First-principles data

Task: estimate the HSE06 result for Bi$_2$CaO$_6$ in P$\bar{3}$1m ((10$\bar{1}$0) biaxial strain, ε = +0.5%).
Answer: theoretical lowest direct bandgap 3.018 eV, harmonic average of the effective mass of holes over crystal directions 3.910 m_0, strain energy E$_s$ 0.193 meV atom⁻¹ and mean in-plane stress (negative in compression) 0.694 GPa

Task: estimate the HSE06 result for Li$_2$NaCs$_2$Br$_5$ in P1 (+1.5% [100] uniaxial strain) (remark: doubtful: the cell's symmetry or starting geometry may have kept it from a lower structure).
Answer: theoretical lowest direct bandgap 5.393 eV

Task: estimate the HSE06 result for Li2SrGeSe4 in I-42m.
Answer: theoretical lowest direct bandgap 2.278 eV and 50th-percentile optical transition energy 6.617 eV

Task: estimate the HSE06+D3 result for C$_2$H$_{10}$N$_2$OTe$_3$W in P2$_1$/c.
Answer: theoretical lowest direct bandgap 1.950 eV

Q: What does MVS give for PbTl$_2$HgBr$_4$ in C2/m?
A: The theoretical lowest direct bandgap is 2.438 eV.

Q: What does PBE0-1/3 give for ZnHgMg$_2$Se$_3$S in Cm (at 4.5 GPa)?
A: The theoretical lowest direct bandgap is 3.660 eV.

Q: What does N12-SX give for Cu$_3$Mg$_2$SbO$_6$ in R$\bar{3}$c ((10$\bar{1}$0) biaxial strain, ε = -2.4%)?
A: The theoretical lowest direct bandgap is 2.719 eV.

Q: What does HSE06+D3 give for C$_{11}$H$_{24}$Cl$_6$In$_2$Te$_2$ in P$\bar{1}$?
A: The theoretical lowest direct bandgap is 4.642 eV.

Task: estimate the GW (G0W0@PBEsol) result for AgCN in R3m ((11$\bar{2}$0) biaxial strain, ε = -0.5%).
Answer: theoretical lowest direct bandgap 5.948 eV

Task: estimate the HSE06 result for Mg4S2SeTe in I-42m.
Answer: theoretical lowest direct bandgap 3.185 eV

Task: estimate the r2SCAN result for Zn$_5$CdO$_6$ in P3m1 (at the lattice parameters of CuZn$_5$O$_6$).
Answer: theoretical lowest direct bandgap 0.538 eV

Task: estimate the HSEsol result for Pb3Cl4Br2 in P-3m1.
Answer: theoretical lowest direct bandgap 4.000 eV

Q: What does GW (G0W0@HSE06) give for AlY$_3$Te$_6$ in R$\bar{3}$ (at 4 GPa)?
A: The theoretical lowest direct bandgap is 1.846 eV.

Q: What does HSE06 give for SnTiBa$_2$O$_6$ in P4/mmm ([001], [110] shear strain component = +1.8%)?
A: The theoretical lowest direct bandgap is 4.482 eV, the strain energy E$_s$ is 1.587 meV atom⁻¹ and the shear stress τ is 2.121 GPa.

Q: What does HSE06@PBE give for Na$_3$SeO$_4$F in I4/mcm?
A: The theoretical lowest direct bandgap is 5.817 eV.

Q: What does RS-DDH give for IrNTe in P21/c?
A: The theoretical lowest direct bandgap is 1.433 eV.

Task: estimate the r2SCAN result for Cd2HgZnS4 in Cm.
Answer: theoretical lowest direct bandgap 1.082 eV

Task: estimate the HSE06+D3 result for GeI3 in R-3.
Answer: theoretical lowest direct bandgap 3.006 eV and harmonic average of the effective mass of holes over crystal directions 1.440 m_0

Q: What does revPBE0 give for C2H9N4O4P in Cc (at 3 GPa)?
A: The theoretical lowest direct bandgap is 7.283 eV.

Task: estimate the HSE06 result for PbS in P6$_3$mc ((0001) biaxial strain, ε = +1%).
Answer: theoretical lowest direct bandgap 0.726 eV
As measured, unstrained PbS (rocksalt, Fm-3m) has a smallest direct gap of 0.41 eV (300 K, direct).

Q: What does HSE06 give for W$_2$CaBa$_3$O$_6$F$_8$ in P1?
A: The theoretical lowest direct bandgap is 5.377 eV.

Task: estimate the r2SCAN+D3(BJ)-ATM result for ZnSrSi$_2$O$_6$ in R$\bar{3}$.
Answer: theoretical lowest direct bandgap 4.418 eV

Task: estimate the WC result for AlYN$_2$ in C2/m.
Answer: theoretical lowest direct bandgap 1.538 eV

Q: What does WC give for AgBC$_4$N$_4$ in P$\bar{4}$3m (at 6 GPa)?
A: The theoretical lowest direct bandgap is 4.214 eV.